With HSE06 on r2SCAN geometries, we obtain for a Zn atom (bonded to 4 O; 3.24 Å from the defect) at an O vacancy holding one H (charge +1; as H on metal; the missing O was bonded to 2 In and 2 Zn; nearest metals In at 2.2 Å, Zn at 2.3 Å, Zn at 3.2 Å, In at 3.3 Å and Ga at 3.5 Å) in low-density a-InGaZnO4 (ρ = 5.24 g/cm³) (remark: such values missed their lab check; a learned potential made the glass; includes a lasting rearrangement of the glass; the sign means little, as η is near 1) a quadrupole coupling C_Q of ⁶⁷Zn of -31.6 MHz.